Relaxed structures from a DFT study of these cases, among others:
- the reaction NH2(surface) + HF(g) → F(surface) + NH3(g) on β-Si3N4(0001) with 6.0 NH2 and 6.0 NH per nm², after replacing 0.7 NH2 per nm² by F
- the reaction NH2(surface) + 1/2 F2(g) → F(surface) + 1/2 N2(g) + H2(g) on β-Si3N4(0001) with 6.0 NH2 and 6.0 NH per nm², after replacing 0.7 NH2 per nm² by F
- the reaction NH2(surface) + HF(g) → F(surface) + NH3(g) on β-Si3N4(0001) with 6.0 NH2 and 6.0 NH per nm², after replacing 2.0 NH2 per nm² by F
- the reaction NH2(surface) + 1/2 F2(g) → F(surface) + 1/2 N2(g) + H2(g) on β-Si3N4(0001) with 6.0 NH2 and 6.0 NH per nm², after replacing 2.0 NH2 per nm² by F
- the reaction NH2(surface) + HF(g) → F(surface) + NH3(g) on β-Si3N4(0001) with 6.0 NH2 and 6.0 NH per nm², after replacing 4.0 NH2 per nm² by F
- the reaction NH2(surface) + 1/2 F2(g) → F(surface) + 1/2 N2(g) + H2(g) on β-Si3N4(0001) with 6.0 NH2 and 6.0 NH per nm², after replacing 4.0 NH2 per nm² by F
- the removal of one surface atom as SiF4(g) on β-Si3N4(0001) with 6.0 NH2 and 6.0 NH per nm², after replacing 4.0 NH2 per nm² by F
- the reaction NH2(surface) + HF(g) → F(surface) + NH3(g) on β-Si3N4(0001) with 6.0 NH2 and 6.0 NH per nm², after replacing 6.0 NH2 per nm² by F

They can include metastable forms and reference structures, such as a clean host or a free molecule. Learned potentials proposed many of the starting structures, and made any amorphous part.

The surface at one coverage (FH43N68Si45), relaxed in r2SCAN+rVV10 with the first 60 atoms held:
157
Lattice="13.1581 0 0 -6.5791 11.3953 0 0 0 29" pbc="T T F"
H 10.907 0.976 2
H 6.859 1.361 2
H 1.971 1.461 2
H 4.328 4.775 2
H 0.28 5.159 2
H 8.55 5.26 2
H -2.251 8.573 2
H 6.859 8.958 2
H 1.971 9.058 2
H 4.546 1.866 2.36
H -0.657 2.727 2.36
H 9.269 3.005 2.359
H -2.033 5.664 2.36
H 5.922 6.525 2.36
H 2.689 6.803 2.359
H 4.546 9.463 2.36
H -0.657 10.323 2.36
H -3.89 10.602 2.359
N 8.772 0 3.197
Si 10.487 0.212 3.197
Si 7.731 1.379 3.197
Si 1.52 2.207 3.197
N -0.203 2.392 3.197
N 4.609 2.426 3.197
N 8.752 2.779 3.197
N 2.193 3.798 3.197
Si 3.908 4.011 3.197
Si 1.152 5.177 3.197
Si 8.099 6.006 3.197
N -1.97 6.225 3.197
N 6.376 6.191 3.197
N 2.173 6.577 3.197
N -4.386 7.597 3.197
Si -2.672 7.809 3.197
Si 7.731 8.975 3.197
Si 1.52 9.804 3.197
N -0.203 9.989 3.197
N 4.609 10.023 3.197
N -4.406 10.375 3.197
N 4.386 0 4.649
N 10.985 1.02 4.649
N 1.97 1.372 4.649
N 6.783 1.406 4.649
Si 5.059 1.591 4.649
Si -1.152 2.42 4.649
Si 9.251 3.586 4.649
N -2.193 3.799 4.649
N 4.406 4.818 4.649
N 0.203 5.205 4.649
N 8.549 5.171 4.649
Si -1.52 5.389 4.649
Si 5.427 6.218 4.649
Si 2.672 7.384 4.649
N 4.386 7.597 4.649
N -2.173 8.617 4.649
N 1.97 8.969 4.649
N 6.782 9.003 4.649
Si 5.059 9.188 4.649
Si -1.152 10.017 4.649
Si -3.908 11.183 4.649
Si 10.492 0.2 6.103
Si 7.737 1.387 6.102
Si 1.505 2.209 6.102
N -0.22 2.393 6.096
N 4.617 2.413 6.095
N 8.757 2.792 6.095
N 2.193 3.799 6.131
Si 3.915 3.998 6.103
Si 1.16 5.19 6.102
Si 8.087 6.014 6.089
N -1.962 6.213 6.096
N 6.361 6.189 6.098
N 2.183 6.591 6.096
N -4.386 7.602 6.124
Si -2.665 7.799 6.102
Si 7.737 8.991 6.101
Si 1.506 9.804 6.102
N -0.219 9.985 6.095
N 4.618 10.009 6.095
N -4.399 10.392 6.096
N 2.193 11.393 6.127
N 8.55 5.187 7.536
N 10.985 1.006 7.555
N 1.952 1.378 7.557
N 6.793 1.407 7.553
Si 5.077 1.585 7.556
Si -1.166 2.407 7.558
Si 9.242 3.599 7.556
N 4.411 4.799 7.559
N 0.215 5.217 7.557
Si -1.505 5.382 7.554
Si 5.418 6.201 7.563
Si 2.671 7.401 7.559
N -2.169 8.597 7.559
N 1.956 8.974 7.557
N 6.795 9.015 7.556
Si 5.074 9.187 7.559
Si -1.162 10.004 7.559
Si -3.912 11.201 7.557
N -2.194 11.393 7.649
N 10.962 3.799 7.652
N 4.392 7.595 7.658
N -0.158 2.414 8.937
N 4.564 2.452 8.936
N 8.715 2.747 8.93
N -2.022 6.252 8.936
N 2.174 6.524 8.938
N -0.158 10.011 8.942
N 4.563 10.059 8.936
N -4.41 10.327 8.94
Si 10.472 0.239 9.024
Si 7.717 1.371 9.022
Si 1.536 2.208 9.021
Si 3.897 4.022 9.023
Si 1.145 5.161 9.019
Si 8.12 6.03 8.967
N 6.431 6.197 8.953
Si -2.683 7.827 9.023
Si 7.719 8.967 9.02
Si 1.54 9.81 9.02
N 8.768 0.007 9.179
N 2.191 3.798 9.184
N -4.388 7.601 9.168
H 4.171 1.818 9.63
H -0.518 3.059 9.638
H 2.928 6.482 9.623
H 6.099 6.887 9.627
H 4.155 9.428 9.625
H -3.659 10.29 9.628
H -0.493 10.695 9.62
H 9.347 2.858 9.716
H -2.297 5.622 9.681
F 8.607 5.207 10.258
N 10.918 1.121 10.439
N 6.718 1.285 10.431
N 2.094 1.38 10.432
N 4.335 4.922 10.432
N 0.15 5.108 10.436
N -2.251 8.716 10.436
N 6.722 8.875 10.425
N 2.105 8.98 10.427
H 1.774 0.434 10.58
H 11.9 1.283 10.606
H 6.092 2.062 10.587
H 5.316 5.101 10.585
H -0.44 5.908 10.613
H 1.793 8.031 10.568
H -1.277 8.94 10.575
H 6.057 9.617 10.588
H 10.443 0.832 11.281
H 7.233 1.068 11.274
H 2.054 1.923 11.283
H 3.882 4.61 11.28
H 0.652 4.844 11.272
H -2.692 8.402 11.288
H 7.201 8.603 11.272
H 2.052 9.519 11.28

The surface at one coverage (F3H39N66Si45), relaxed in r2SCAN+rVV10 with the first 60 atoms held:
153
Lattice="13.1581 0 0 -6.5791 11.3953 0 0 0 29" pbc="T T F"
H 10.907 0.976 2
H 6.859 1.361 2
H 1.971 1.461 2
H 4.328 4.775 2
H 0.28 5.159 2
H 8.55 5.26 2
H -2.251 8.573 2
H 6.859 8.958 2
H 1.971 9.058 2
H 4.546 1.866 2.36
H -0.657 2.727 2.36
H 9.269 3.005 2.359
H -2.033 5.664 2.36
H 5.922 6.525 2.36
H 2.689 6.803 2.359
H 4.546 9.463 2.36
H -0.657 10.323 2.36
H -3.89 10.602 2.359
N 8.772 0 3.197
Si 10.487 0.212 3.197
Si 7.731 1.379 3.197
Si 1.52 2.207 3.197
N -0.203 2.392 3.197
N 4.609 2.426 3.197
N 8.752 2.779 3.197
N 2.193 3.798 3.197
Si 3.908 4.011 3.197
Si 1.152 5.177 3.197
Si 8.099 6.006 3.197
N -1.97 6.225 3.197
N 6.376 6.191 3.197
N 2.173 6.577 3.197
N -4.386 7.597 3.197
Si -2.672 7.809 3.197
Si 7.731 8.975 3.197
Si 1.52 9.804 3.197
N -0.203 9.989 3.197
N 4.609 10.023 3.197
N -4.406 10.375 3.197
N 4.386 0 4.649
N 10.985 1.02 4.649
N 1.97 1.372 4.649
N 6.783 1.406 4.649
Si 5.059 1.591 4.649
Si -1.152 2.42 4.649
Si 9.251 3.586 4.649
N -2.193 3.799 4.649
N 4.406 4.818 4.649
N 0.203 5.205 4.649
N 8.549 5.171 4.649
Si -1.52 5.389 4.649
Si 5.427 6.218 4.649
Si 2.672 7.384 4.649
N 4.386 7.597 4.649
N -2.173 8.617 4.649
N 1.97 8.969 4.649
N 6.782 9.003 4.649
Si 5.059 9.188 4.649
Si -1.152 10.017 4.649
Si -3.908 11.183 4.649
Si 10.486 0.197 6.091
Si 7.735 1.385 6.102
Si 1.512 2.208 6.102
N -0.215 2.39 6.099
N 4.625 2.415 6.096
N 8.756 2.79 6.099
N 2.2 3.799 6.121
Si 3.921 3.998 6.103
Si 1.165 5.184 6.091
Si 8.086 6.014 6.091
N -1.962 6.216 6.099
N 6.359 6.191 6.1
N 2.182 6.591 6.1
N -4.39 7.603 6.121
Si -2.669 7.803 6.102
Si 7.735 8.993 6.103
Si 1.502 9.8 6.103
N -0.221 9.981 6.096
N 4.617 10.009 6.1
N -4.404 10.395 6.096
N 2.19 11.389 6.122
N 10.964 1.018 7.537
N 0.215 5.188 7.537
N 8.558 5.189 7.537
N 1.97 1.388 7.554
N 6.796 1.398 7.554
Si 5.08 1.585 7.559
Si -1.164 2.41 7.557
Si 9.248 3.602 7.557
N -2.193 3.798 7.644
N 4.412 4.802 7.56
Si -1.505 5.384 7.557
Si 5.421 6.204 7.57
Si 2.662 7.397 7.57
N -2.187 8.609 7.554
N 1.953 8.972 7.56
N 6.793 9.017 7.56
Si 5.075 9.189 7.57
Si -1.168 10.002 7.559
Si -3.912 11.204 7.559
N 4.386 0 7.65
N 4.386 7.597 7.677
N -0.155 2.382 8.931
N 4.581 2.455 8.943
N 8.719 2.742 8.931
N -1.985 6.272 8.931
N -0.164 10 8.942
N -4.416 10.336 8.942
Si 10.445 0.229 8.97
Si 7.712 1.37 9.029
Si 1.537 2.195 9.029
Si 3.905 4.021 9.024
Si 1.159 5.133 8.969
Si 8.134 6.034 8.97
N 6.441 6.197 8.952
N 2.146 6.517 8.953
Si -2.669 7.83 9.029
Si 7.724 8.968 9.024
Si 1.529 9.802 9.024
N 4.571 10.076 8.953
N 8.762 0.002 9.164
N 2.197 3.789 9.164
N -4.379 7.604 9.164
H 4.187 1.823 9.639
H 2.906 6.463 9.633
H 6.108 6.882 9.632
H 4.143 9.445 9.632
H -3.674 10.313 9.64
H -0.515 10.656 9.639
H -0.639 2.599 9.792
H 9.149 3.052 9.792
H -1.929 5.745 9.792
F 10.935 1.054 10.258
F 0.199 5.144 10.258
F 8.603 5.197 10.259
N 6.737 1.29 10.448
N 2.093 1.39 10.448
N 4.316 4.933 10.429
N -2.251 8.714 10.448
N 6.729 8.868 10.429
N 2.113 8.989 10.429
H 1.745 0.458 10.617
H 6.103 2.057 10.618
H 5.292 5.118 10.61
H 1.784 8.052 10.61
H -1.269 8.881 10.617
H 6.08 9.62 10.611
H 7.254 1.055 11.284
H 2.039 1.955 11.285
H 3.828 4.659 11.27
H -2.712 8.384 11.285
H 7.209 8.579 11.27
H 2.122 9.549 11.27

The surface at one coverage (F6H33N63Si45), relaxed in r2SCAN+rVV10 with the first 60 atoms held:
147
Lattice="13.1581 0 0 -6.5791 11.3953 0 0 0 29" pbc="T T F"
H 10.907 0.976 2
H 6.859 1.361 2
H 1.971 1.461 2
H 4.328 4.775 2
H 0.28 5.159 2
H 8.55 5.26 2
H -2.251 8.573 2
H 6.859 8.958 2
H 1.971 9.058 2
H 4.546 1.866 2.36
H -0.657 2.727 2.36
H 9.269 3.005 2.359
H -2.033 5.664 2.36
H 5.922 6.525 2.36
H 2.689 6.803 2.359
H 4.546 9.463 2.36
H -0.657 10.323 2.36
H -3.89 10.602 2.359
N 8.772 0 3.197
Si 10.487 0.212 3.197
Si 7.731 1.379 3.197
Si 1.52 2.207 3.197
N -0.203 2.392 3.197
N 4.609 2.426 3.197
N 8.752 2.779 3.197
N 2.193 3.798 3.197
Si 3.908 4.011 3.197
Si 1.152 5.177 3.197
Si 8.099 6.006 3.197
N -1.97 6.225 3.197
N 6.376 6.191 3.197
N 2.173 6.577 3.197
N -4.386 7.597 3.197
Si -2.672 7.809 3.197
Si 7.731 8.975 3.197
Si 1.52 9.804 3.197
N -0.203 9.989 3.197
N 4.609 10.023 3.197
N -4.406 10.375 3.197
N 4.386 0 4.649
N 10.985 1.02 4.649
N 1.97 1.372 4.649
N 6.783 1.406 4.649
Si 5.059 1.591 4.649
Si -1.152 2.42 4.649
Si 9.251 3.586 4.649
N -2.193 3.799 4.649
N 4.406 4.818 4.649
N 0.203 5.205 4.649
N 8.549 5.171 4.649
Si -1.52 5.389 4.649
Si 5.427 6.218 4.649
Si 2.672 7.384 4.649
N 4.386 7.597 4.649
N -2.173 8.617 4.649
N 1.97 8.969 4.649
N 6.782 9.003 4.649
Si 5.059 9.188 4.649
Si -1.152 10.017 4.649
Si -3.908 11.183 4.649
N 8.775 0.006 6.111
Si 10.496 0.205 6.104
Si 7.742 1.391 6.092
Si 1.503 2.21 6.092
N -0.222 2.386 6.101
N 4.616 2.415 6.103
N 8.756 2.798 6.101
N 2.186 3.798 6.111
Si 3.903 4.001 6.091
Si 1.153 5.188 6.104
Si 8.088 6.002 6.104
N -1.955 6.211 6.101
N 6.362 6.182 6.1
N 2.173 6.593 6.1
N -4.382 7.591 6.111
Si -2.666 7.794 6.092
Si 7.742 8.977 6.091
Si 1.513 9.813 6.091
N -0.216 9.989 6.103
N 4.623 10.015 6.1
N -4.4 10.387 6.103
N 1.979 1.388 7.539
N 6.792 1.391 7.539
N 4.368 4.825 7.534
N -2.191 8.616 7.539
N 1.995 8.998 7.534
N 6.795 8.967 7.534
N 10.972 1.015 7.557
Si 5.073 1.592 7.57
Si -1.163 2.404 7.571
Si 9.242 3.604 7.571
N 0.215 5.196 7.557
N 8.551 5.185 7.557
Si -1.5 5.388 7.571
Si 5.411 6.207 7.558
Si 2.669 7.404 7.558
N 4.386 7.597 7.642
Si 5.078 9.18 7.558
Si -1.158 10.004 7.57
Si -3.915 11.195 7.57
N 4.386 0 7.677
N -2.193 3.798 7.675
N 4.602 2.502 8.944
N 6.418 6.169 8.934
N 2.133 6.551 8.934
N -0.134 9.958 8.944
N 4.607 10.071 8.934
N -4.467 10.331 8.944
Si 10.496 0.229 9.034
Si 7.739 1.346 8.972
Si 1.544 2.23 8.972
N -0.146 2.387 8.955
N 8.719 2.732 8.956
Si 3.876 4.033 8.978
Si 1.133 5.177 9.034
Si 8.108 5.99 9.034
N -1.994 6.277 8.956
Si -2.703 7.819 8.972
Si 7.727 8.937 8.978
Si 1.555 9.82 8.978
N 8.781 0 9.146
N 2.189 3.806 9.146
N 8.768 7.589 9.146
H 9.466 2.696 9.65
H -0.488 3.052 9.649
H -2.399 5.647 9.649
H 4.609 1.97 9.805
H 5.932 6.364 9.799
H 2.544 6.875 9.8
H 4.683 9.553 9.8
H -0.598 10.22 9.804
H -4.009 10.602 9.805
F 6.773 1.335 10.25
F 2.036 1.4 10.25
F -2.23 8.66 10.25
F 4.349 4.858 10.264
F 6.776 8.934 10.264
F 2.033 8.998 10.264
N 10.89 1.121 10.448
N 0.165 5.071 10.449
N 8.683 5.203 10.448
H 11.866 1.264 10.661
H 8.317 4.287 10.663
H -0.446 5.845 10.665
H 10.378 0.835 11.272
H 0.668 4.767 11.271
H 8.694 5.79 11.272

The surface at one coverage (F9H27N60Si45), relaxed in r2SCAN+rVV10 with the first 60 atoms held:
141
Lattice="13.1581 0 0 -6.5791 11.3953 0 0 0 29" pbc="T T F"
H 10.907 0.976 2
H 6.859 1.361 2
H 1.971 1.461 2
H 4.328 4.775 2
H 0.28 5.159 2
H 8.55 5.26 2
H -2.251 8.573 2
H 6.859 8.958 2
H 1.971 9.058 2
H 4.546 1.866 2.36
H -0.657 2.727 2.36
H 9.269 3.005 2.359
H -2.033 5.664 2.36
H 5.922 6.525 2.36
H 2.689 6.803 2.359
H 4.546 9.463 2.36
H -0.657 10.323 2.36
H -3.89 10.602 2.359
N 8.772 0 3.197
Si 10.487 0.212 3.197
Si 7.731 1.379 3.197
Si 1.52 2.207 3.197
N -0.203 2.392 3.197
N 4.609 2.426 3.197
N 8.752 2.779 3.197
N 2.193 3.798 3.197
Si 3.908 4.011 3.197
Si 1.152 5.177 3.197
Si 8.099 6.006 3.197
N -1.97 6.225 3.197
N 6.376 6.191 3.197
N 2.173 6.577 3.197
N -4.386 7.597 3.197
Si -2.672 7.809 3.197
Si 7.731 8.975 3.197
Si 1.52 9.804 3.197
N -0.203 9.989 3.197
N 4.609 10.023 3.197
N -4.406 10.375 3.197
N 4.386 0 4.649
N 10.985 1.02 4.649
N 1.97 1.372 4.649
N 6.783 1.406 4.649
Si 5.059 1.591 4.649
Si -1.152 2.42 4.649
Si 9.251 3.586 4.649
N -2.193 3.799 4.649
N 4.406 4.818 4.649
N 0.203 5.205 4.649
N 8.549 5.171 4.649
Si -1.52 5.389 4.649
Si 5.427 6.218 4.649
Si 2.672 7.384 4.649
N 4.386 7.597 4.649
N -2.173 8.617 4.649
N 1.97 8.969 4.649
N 6.782 9.003 4.649
Si 5.059 9.188 4.649
Si -1.152 10.017 4.649
Si -3.908 11.183 4.649
N 8.772 0 6.103
Si 10.489 0.203 6.093
Si 7.739 1.385 6.092
Si 1.51 2.211 6.093
N -0.218 2.386 6.104
N 4.622 2.416 6.104
N 8.755 2.795 6.104
N 2.193 3.798 6.103
Si 3.909 4.001 6.092
Si 1.159 5.184 6.092
Si 8.089 6.009 6.093
N -1.958 6.215 6.104
N 6.361 6.185 6.104
N 2.176 6.593 6.104
N -4.386 7.597 6.103
Si -2.67 7.799 6.092
Si 7.739 8.982 6.092
Si 1.51 9.808 6.093
N -0.218 9.983 6.104
N 4.622 10.013 6.104
N -4.403 10.391 6.104
N 10.949 1.029 7.536
N 1.996 1.399 7.536
N 6.793 1.371 7.536
N 4.37 4.827 7.536
N 0.213 5.169 7.536
N 8.575 5.197 7.536
N -2.209 8.626 7.536
N 1.995 8.995 7.536
N 6.793 8.968 7.536
Si 5.076 1.589 7.571
Si -1.162 2.406 7.571
Si 9.244 3.602 7.571
Si -1.503 5.388 7.571
Si 5.417 6.205 7.571
Si 2.665 7.4 7.571
Si 5.076 9.186 7.571
Si -1.162 10.003 7.571
Si -3.914 11.199 7.571
N 4.386 0 7.673
N -2.193 3.799 7.673
N 4.386 7.597 7.673
N -0.14 2.352 8.945
N 4.613 2.501 8.946
N 8.685 2.745 8.946
N 6.439 6.15 8.945
N -1.966 6.3 8.945
N 2.107 6.543 8.946
N -0.14 9.949 8.945
N 4.613 10.098 8.945
N -4.473 10.341 8.946
Si 10.464 0.231 8.982
Si 7.727 1.35 8.981
Si 1.547 2.218 8.981
Si 3.885 4.029 8.982
Si 1.147 5.148 8.981
Si 8.126 6.016 8.981
Si -2.694 7.828 8.982
Si 7.726 8.947 8.981
Si 1.547 9.815 8.981
N 8.772 0 9.132
N 2.193 3.798 9.132
N -4.386 7.597 9.132
H 4.647 1.981 9.813
H -0.607 2.59 9.812
H 9.118 3.035 9.814
H -1.931 5.779 9.814
H 5.972 6.388 9.812
H 2.542 6.831 9.813
H 4.648 9.578 9.814
H -0.607 10.186 9.812
H -4.038 10.63 9.813
F 10.924 1.073 10.255
F 6.767 1.327 10.254
F 2.047 1.399 10.254
F 4.345 4.871 10.254
F 0.188 5.125 10.254
F 8.626 5.197 10.254
F -2.234 8.67 10.254
F 6.767 8.923 10.254
F 2.047 8.996 10.254
